DFT results

- Si, Sb-N pair (Sb_{Si}–Nᵢ), net spin 0 μB at charge +2 and 1 μB at charge +1: DD-r²SCAN (remark: such values missed their lab check) vertical emission energy for radiative capture of an electron by the defect in charge state +2 0.94 eV, vertical valence-band-to-defect transition energy, initial charge +2 0.21 eV
- initially bare Pt(111), after adsorbing 7.5 Br per nm², 0.80 nm² cell: r²SCAN+rVV10 (remark: a rebuilt layer, which a real surface needn't reach; r2SCAN+rVV10's magnetism here may be an artefact; this method missed its lab check on level shifts) E_vac − EF 5.52 eV, ΔΦ relative to the unmodified surface -0.28 eV
- Ti(CH3)2Cp adsorbed on Si-terminated C54-TiSi2(111): rev-vdW-DF2 (remark: some starts fell apart, so it may be short-lived) shortest Ti–Si bond length between adsorbate and surface 2.75 angstrom, shortest titanium-titanium bond from adsorbate to surface 2.85 angstrom, shortest C–Si bond length between adsorbate and surface 1.97 angstrom, longest Ti-C bond length in the adsorbate 2.54 angstrom, intra-adsorbate Ti–H bond length 2.06 angstrom, carbon–carbon bond length in the adsorbate 1.42 angstrom
- ZrCl₄/monoclinic HfO₂(001) adsorption system, bare surface, coverage 0.95 per nm², intact: r²SCAN+rVV10 (remark: partly dissociated, with a bond stretched by over 18%; the surface is metastable, as it has a lower form; a bond of the surface opens) shortest bond from adsorbate Cl to surface Hf 2.55 angstrom, shortest bond from adsorbate Zr to surface O 2.00 angstrom, largest change in Zr-Cl bond length on adsorption 0.435 angstrom
- clean Ru(0001) surface, Al atom (in CH3AlCl; bonded to C and Cl, and to 3 Ru of the surface) of reacted AlMeCl2 (split into CH3AlCl (on Ru) and Cl (on Ru)), coverage 0.99 per nm²: r²SCAN ΔSCF on r²SCAN+rVV10 geometries (remark: not checked against measurements; other products may be lower) core-level Al 2p3/2 binding-energy shift (relative to Al bonded to C and 2 Cl in gaseous AlMeCl2, after adding the adsorbate-free surface's work function) -4.07 eV, initial-state part of the Al 2p3/2 shift (relative to Al bonded to C and 2 Cl in gaseous AlMeCl2, after adding the adsorbate-free surface's work function) -0.74 eV, final-state (screening) part of the Al 2p3/2 shift (relative to Al bonded to C and 2 Cl in gaseous AlMeCl2, after adding the adsorbate-free surface's work function) -3.33 eV
- otherwise hydrogen-covered silicon (110) surface, reaction SiHCl3(g) → SiHCl2* + Cl* (dissociative adsorption) at two bonded surface atoms (bare Ge and bare Ge), 1.25 nm² cell: r²SCAN+rVV10 Si–Ge distance for the bond formed in the reaction, in the product 2.40 angstrom, Cl–Ge distance for the bond formed in the reaction, in the product 2.20 angstrom
- Sn-substituted perovskite CaTiO₃ (6 Sn on Ti sites per 8 formula units), one quasi-random cell, stress-free, space group P21, pseudocubic axes a ≤ b ≤ c, single domain at 0 K and fixed strain: DFT-LDA (remark: not checked against measurements; r2SCAN+rVV10 overestimates undoped CaTiO3's permittivity) ΔD/(ε0 ΔE) along a between E = ±1 MV/cm 38.4, field-induced polarization along a at 1 MV/cm (stiffer sense) 2.61 μC cm⁻², energy storage density at 1 MV/cm along the a axis, in the stiffer sense 1.27 J/cm³, induced polarization along the a axis at 1 MV/cm for the softer field polarity 4.01 μC cm⁻², dielectric energy density under 1 MV/cm applied in the more polarizable sense along a 2.37 J/cm³
- gaseous COI2, name: diiodooxocarbon: r²SCAN-D4//ωB97X-D3(BJ) (remark: this method's mean absolute error is over its lab check's limit) vertical IE 9.37 eV